one N atom on free-standing monolayer h-BN with a four-atom hole (one N and its three neighbours), where it lands; r2SCAN+rVV10 (remark: bonds of the sheet break open); separation from the middle plane of the host sheet: 0.00 Å; QTAIM charge of N: 0.07 e; site-projected magnetic moment of N inside its PAW sphere: 0.00 μ_B; shortest distance from the guest N to the sheet's N: 1.31 Å; largest sheet-atom displacement: 0.37 Å; total magnetic moment μ_tot (spin contribution): 1 μ_B
gaseous Fe(iPr-amd)2, name: bis(N,N'-diisopropylacetamidinato)iron; ωB97X-D3(BJ); r(Fe-N) (center to ligand): 2.051 Å; smallest angle subtended at iron by two bonded nitrogen atoms: 65 °; largest ∠N–Fe–N: 141 °
InP in F-43m, cleavage along the (100) plane, cut between atomic planes 1.48 Å apart, with P outermost on one side and In on the other; DFT-r2SCAN; cohesive stress at a rigid separation of 1.05 Å: 22.4 GPa; cohesive stress at a rigid separation of 1.4 Å: 14.9 GPa; cohesive stress at a rigid separation of 1.9 Å: 7.34 GPa; cohesive stress at a rigid separation of 2.6 Å: 2.75 GPa; cohesive stress at a rigid separation of 3.6 Å: 0.77 GPa
MgZnO2 in Pmc21, Ge on Mg's site, an ordered alloy; DFT-HSE06 (remark: this charge state isn't settled); r_min(Ge–O), charge state q = +2: 1.77 Å; off-center distance of the Ge dopant, charge state +2: 0.03 Å; r_min(Ge–O), charge state q = 0: 1.92 Å; off-center distance of the Ge dopant, charge state 0: 0.08 Å